anatase TiO₂:Ba,H (1 Ba replacing Ti, 2 interstitial H, 16-formula-unit cell), lowest arrangement found, stress-free, space group C2, the ideal anatase cell's axes a ≤ b, single domain at 0 K and fixed strain / DFT (PBEsol) (remark: the same calculation in r2SCAN+rVV10 missed its lab check) / ⟨εs⟩ 39.9 / εs along a 44.6 / total (electronic + ionic) dielectric constant along b 44.6 / static dielectric constant along c 30.6
P21/c monoclinic phase of ZrO₂ with Gd dopants on 3.12% of cation sites and Nb co-dopants on 3.12%, stress-free, one quasi-random Zr30GdNbO64 cell / r²SCAN+rVV10 / mean strain-clamped static permittivity, electronic plus ionic 20.3 / minimum principal value of the static relative permittivity tensor at fixed strain 16.4 / intermediate principal clamped static permittivity ε^S 21.4 / maximum principal value of the clamped static dielectric tensor (constant strain) 23.1
tetragonal (P42/nmc) ZrO₂ doped with 6.25 at.% Ge (cation basis), clamped to the polar phase's (001) plane at -1% biaxial strain, in its own lowest orientation, one quasi-random Zr30Ge2O64 cell / DFT-LDA (remark: the same calculation in r2SCAN+rVV10 missed its lab check) / mean strain-clamped static permittivity, electronic plus ionic 35.1 / strain-clamped static relative permittivity normal to the film, fourfold axis perpendicular to the film normal 42.4 / minimum principal value of the static relative permittivity tensor at fixed strain 20.7 / intermediate principal clamped static permittivity ε^S 41.6 / maximum principal value of the clamped static dielectric tensor (constant strain) 42.9
HfO₂ (polar orthorhombic, Pca2_1) co-doped with Y on 12.5% and Ce on 6.25% of cation sites, with charge-compensating vacancies on 3.12% of the O sublattice, stress-free, one quasi-random Hf26Y4Ce2O62 cell / r2SCAN meta-GGA (remark: the polar phase is strongly distorted) / mean strain-clamped static permittivity, electronic plus ionic 26.9 / κ along the long axis a (static, fixed strain) 21.6 / static dielectric tensor component ε22 at constant strain 27.2 / static relative permittivity εr along the polar c-axis at constant strain 31.9
perovskite cell of 4 SrTiO₃ units with 1 of its strontium atoms replaced by barium, (110) film at +2% biaxial strain, space group Pm, pseudocubic axes a ≤ b, single domain at 0 K and fixed strain / DFT (PBEsol) (remark: the same calculation in r2SCAN+rVV10 missed its lab check; for one orientation of the dopants; the cell is polar, so this may be a frozen ferroelectric's response; omits the quantum motion that keeps real SrTiO3 non-polar) / ⟨εs⟩ 87.7 / static εr perpendicular to the film surface 99.2 / εs along a 102 / total (electronic + ionic) dielectric constant along b 102 / static dielectric constant along c 59.3
tetragonal polymorph of HfO₂ (P42/nmc) with 6.25% of its cation sites taken by Ca and 6.25% by Mo, stress-free, one quasi-random Hf28Ca2Mo2O64 cell / r2SCAN meta-GGA (remark: the same calculation in r2SCAN+rVV10 missed its lab check; the tetragonal cell is distorted, and is tetragonal only on average; the cell is held, and may deform if free) / mean strain-clamped static permittivity, electronic plus ionic 31.0 / minimum principal value of the static relative permittivity tensor at fixed strain 22.8 / intermediate principal clamped static permittivity ε^S 31.4 / maximum principal value of the clamped static dielectric tensor (constant strain) 38.9
ZrO₂ (polar orthorhombic, Pca2_1) co-doped with Gd on 3.12% and Sc on 3.12% of cation sites, with charge-compensating vacancies on 1.56% of the O sublattice, stress-free, one quasi-random Zr30GdScO63 cell / DFT-LDA / mean strain-clamped static permittivity, electronic plus ionic 24.6 / κ along the long axis a (static, fixed strain) 21.0 / static dielectric tensor component ε22 at constant strain 26.2 / static relative permittivity εr along the polar c-axis at constant strain 26.6
polar orthorhombic (Pca21) HfO2 with Pr on 6.25% of the cation sites and compensating vacancies on 1.56% of the O sites, stress-free, one quasi-random Hf30Pr2O63 cell / DFT-LDA / mean strain-clamped static permittivity, electronic plus ionic 21.8 / κ along the long axis a (static, fixed strain) 19.5 / static dielectric tensor component ε22 at constant strain 23.5 / static relative permittivity εr along the polar c-axis at constant strain 22.5
t-phase HfO₂ (P42/nmc) with 18.8% Ga (cation-site basis) and 4.69% compensating O vacancies (O-site basis), stress-free, one quasi-random Hf26Ga6O61 cell / HSE06 hybrid DFT (remark: the same calculation in r2SCAN+rVV10 missed its lab check; the tetragonal cell is distorted, and is tetragonal only on average) / mean strain-clamped static permittivity, electronic plus ionic 22.7 / minimum principal value of the static relative permittivity tensor at fixed strain 18.4 / intermediate principal clamped static permittivity ε^S 23.4 / maximum principal value of the clamped static dielectric tensor (constant strain) 26.2
TiO₂:Er,F (rutile, 1 Er_Ti + 1 F_O in 8 f.u.), lowest arrangement found, stress-free, space group Cm, the ideal rutile cell's axes a ≤ b, single domain at 0 K and fixed strain / DFT (PBEsol) (remark: the same calculation in r2SCAN+rVV10 missed its lab check; undoped rutile TiO2 comes out much too soft) / ⟨εs⟩ 74.9 / εs along a 75.1 / total (electronic + ionic) dielectric constant along b 75.1 / static dielectric constant along c 74.6
tetragonal (P42/nmc) Hf0.25Zr0.75O2 with uncompensated vacancies on 6.25% of the O sites, stress-free, one quasi-random Zr24Hf8O60 cell / HSE06 hybrid DFT (remark: the same calculation in r2SCAN+rVV10 missed its lab check) / mean strain-clamped static permittivity, electronic plus ionic 52.7 / minimum principal value of the static relative permittivity tensor at fixed strain 19.4 / intermediate principal clamped static permittivity ε^S 66.1 / maximum principal value of the clamped static dielectric tensor (constant strain) 72.6
polar orthorhombic (Pca21) Hf₀.₅Zr₀.₅O₂ with Gd on 3.12% of the cation sites and Ta on 3.12% of the cation sites, stress-free, one quasi-random Hf15Zr15GdTaO64 cell / r²SCAN+rVV10 / mean strain-clamped static permittivity, electronic plus ionic 23.3 / κ along the long axis a (static, fixed strain) 20.4 / static dielectric tensor component ε22 at constant strain 25.2 / static relative permittivity εr along the polar c-axis at constant strain 24.2